Computed values

Ir(acac)(CO)2_ad → Ir(CH3C(O)CC(CH3)O)(CO)2_ad + H_ad on iridium (111) bearing 23.0 preadsorbed B per nm² (1.61 nm² cell, acac: acetylacetonate) was studied in RPBE//rev-vdW-DF2 (remark: the layer has a lower arrangement that the search missed; the search may have missed a lower arrangement of the layer), where its transition-state energy relative to the adsorbed reactant equals 2.38 eV, its saddle-point energy with respect to the gaseous reactant equals 1.80 eV and its ETS(covered) − ETS(clean), both relative to the gas phase equals 1.23 eV.
A surface Hf atom (bonded to 6 O and H; 1.4 Å below the adsorbate-free surface's top heavy atom) beside intact adsorbed SiHMe3 on clean (-111)-oriented monoclinic HfO2 surface (coverage 0.76 per nm²) was studied in PBEsol ΔSCF on r2SCAN+rVV10 geometries (remark: its lab check passed, but had no case like this; less sure for a transition metal in a compound), where its Hf 4f7/2 core-level shift with respect to the substrate line equals 0.03 eV.
In on Be's site next to a vacancy of Be in wurtzite BeO [P63mc] (in the lowest form on its migration path) was studied in DFT-r2SCAN (remark: a rival form or path lies close; not checked against measurements), where its lowest of the three principal elastic dipole components, charge -1, Fermi level pinned to the VBM (positive = lattice dilation) equals 11.6 eV, its middle of the three eigenvalues of the elastic dipole P, charge state q = -1, Fermi level pinned at the VBM, P > 0 for expansion equals 21.9 eV and its largest principal value of the elastic dipole tensor in charge state -1 with the Fermi level at the VBM (positive for lattice expansion) equals 32.5 eV.
A C atom (bonded to 3 H and C) of intact adsorbed HexSH on monoclinic ZrO2(-111) hydroxylated to 4.5 bridged OH groups/nm² (coverage 0.75 per nm²) was studied in HSE06 ΔSCF on r2SCAN+rVV10 geometries (remark: its lab check passed, but had no case like this; at best metastable, as a reacted form is lower), where its BE(C 1s) relative to E_vac of the surface prior to adsorption (single-line experimental calibration) equals 289.54 eV.
An O atom (bonded to 1 In and 2 Ga; 2.73 Å from the defect) (the lower in coupling of 2 such) at an O vacancy holding two H (charge +2; as one H on metal and a hydroxyl; the missing O was bonded to 1 In, 2 Ga and 1 Zn; nearest metals Ga at 1.8 Å, Ga at 2.3 Å, In at 2.4 Å, Zn at 2.8 Å and Ga at 3.4 Å) in non-crystalline In–Ga–Zn oxide with [In]:[Ga]:[Zn] = 2:3:1 was studied in HSE06 on r2SCAN geometries (remark: such values missed their lab check; a learned potential made the glass), where its ¹⁷O quadrupole coupling C_Q (eQV_zz/h) equals 3.72 MHz.
Within r2SCAN+rVV10, the band of the Si-O stretch of OH bonded to Si (mixed with the bend of OH bonded to Si; motion of the slab's own bonds; 9 modes per cell) at the reacting site before the step O-H* + Hf(OMe)4 → O-Hf(OMe)3* + MeOH on hydroxylated α-cristobalite SiO2(101) (single silanols, 4.9 OH/nm²) (1.6 nm² cell) (remark: not checked against measurements) is found to have an IIR per cell (E ⊥ surface) of 730 km/mol.
The reaction HF(g) → HF(surface, split or whole) on amorphous Si2N2O slab with 1.7 NH2, 3.4 OH and 3.4 NH per square nanometre, after adsorbing 6.8 HF per square nanometre (1.18 nm² cell) was studied in rev-vdW-DF2//r2SCAN+rVV10 (remark: not checked against measurements; a rebuilt layer, which a real surface needn't reach; its edge-sharing tetrahedra may be unusually reactive; one patch of a glass that a learned potential made; the starting surface has a lower form), where its average ΔE of reaction over the coverage range from zero to the present coverage equals -1.61 eV and its mean energy of reaction for raising the coverage from 5.1 per nm² to this value equals -1.28 eV.
Within vdW-DF2, MoF6 adsorbed on θ-TaN(0001) terminated by a complete layer of NH at the sites of the next N (coverage 1.12 per nm², intact) (remark: not checked against measurements; an idealized termination; a bond of the surface opens) is found to have an E_slab+ads − E_slab − E_ads,free of -2.40 eV.
Within RPBE//rev-vdW-DF2, CCCO/Rh(100) (remark: the same calculation in rev-vdW-DF2 missed its lab check) is found to have a ΔE_form with CH4, H2O and H2 gases as the energy reference of 5.19 eV.
Within HISS + transition-state theory with r2SCAN prefactors, a-In-Ga-Zn-O (In:Ga:Zn = 1:2:1) containing an H_i defect (171-atom sample no. 3) (remark: a learned potential made the glass; the activation energy is too high, to judge by measurements) is found to have a base-10 logarithm of the defect diffusivity in cm²/s at 100 °C in the +1 charge state of -17.2, a base-10 logarithm of the defect diffusivity in cm²/s at 200 °C in the +1 charge state of -13.9, a base-10 logarithm of the defect diffusivity in cm²/s at 300 °C in the +1 charge state of -11.7 and a base-10 logarithm of the defect diffusivity in cm²/s at 400 °C in the +1 charge state of -10.1.
Within PBEsol on HSE06 geometries, an oxygen–yttrium divacancy in cubic yttrium(III) oxide [#206] (charge -2, spin 1/2, on the Y site with 6 O at a mean 2.28 Å, about C1 symmetry, nucleus: O with 4 Y at 2.25 to 2.35 Å, 2.35 Å from the atom with the most spin) is found to have a ¹⁷O Fermi contact term of -10.9 MHz, a ¹⁷O anisotropic hfi parameter (A∥ − a)/2 of -2.22 MHz, a ¹⁷O NQCC of 0.50 MHz and a spin density integrated over the atom's Voronoi cell of 0.042 electrons.
Within transition-state theory on ωB97M-V//r2SCAN+rVV10, the reaction AsH3(g) → AsH2* + H* (dissociative adsorption; AsH2 goes to the Ga atom and H to the As atom) at two bonded surface atoms (bare Ga and bare As) on clean In0.5Ga0.5As (110) facet (1.46 nm² cell) (remark: r2SCAN+rVV10 missed its lab check on barriers; one random arrangement of the alloy) is found to have a log10 of the reaction rate per free site in s⁻¹ from the gas at 1 Torr and 400 °C of -3.6, a log10 of the reaction rate per free site in s⁻¹ from the gas at 1 Torr and 550 °C of -2.3, a log10 of the reaction rate per free site in s⁻¹ from the gas at 1 Torr and 700 °C of -1.4, a log10 k (s⁻¹) for barrier crossing from the adsorbed state, 400 °C of 2.1, a log10 k (s⁻¹) for barrier crossing from the adsorbed state, 550 °C of 4.0 and a log10 k (s⁻¹) for barrier crossing from the adsorbed state, 700 °C of 5.3.
Within r2SCAN+rVV10, (Sr, Ge)-codoped w-GaN with Sr on 4.17% and Ge on 4.17% of cation sites (stress-free, one quasi-random Ga44Sr2Ge2N48 cell, single domain) (remark: not checked against measurements) is found to have an elastic stiffness C11 of 333 GPa, an elastic stiffness C12 of 131 GPa, an elastic stiffness C13 of 101 GPa, an elastic stiffness C33 of 367 GPa and an elastic stiffness C44 of 88 GPa.
An In atom (bonded to 5 O; 3.96 Å from the defect) at an O vacancy (charge +2; the missing O was bonded to 4 In; nearest metals In at 2.1 Å, In at 2.1 Å, In at 2.6 Å, In at 3.0 Å and In at 3.5 Å) in a-In2O3 was studied in HSE06 on r2SCAN geometries (remark: such values missed their lab check, which had only other elements; a learned potential made the glass), where its ¹¹⁵In quadrupolar coupling constant C_Q equals -139 MHz.
Within LDA on r2SCAN+rVV10 geometries, a free-standing (101) film of 6 cation layers cut from anatase (I41/amd) TiO2 (2×1 cell, bare, doped with 1 Hf for Ti per 39 Å² cell, dopants in the second cation layer) (remark: not checked against measurements) is found to have a solution energy (taking up monoclinic HfO2 and giving off rutile TiO2) of 0.473 eV per Hf and a dopant-induced shift in the vacuum-level step ΔE_vac (dopant side minus far side) of 0.10 eV.
Within r2SCAN + one-dimensional multiphonon theory with HSE06 coupling, C on O's site in hexagonal La2O3 [P-3m1] (net spin 0 μB at charge +4 and 1 μB at charge +3, in a metastable form at charge +3) (remark: it has rearranged away from the named sites; one charge is never the lowest (negative U); from an extrapolated curve; near or past the s-wave limit, so it only shows fast capture; depends on where the coupling is taken; such values missed their lab check badly, and real capture can be far faster) is found to have a direct NMP electron capture cross section, 300 K, charge state +4 of 8.2e-14 cm².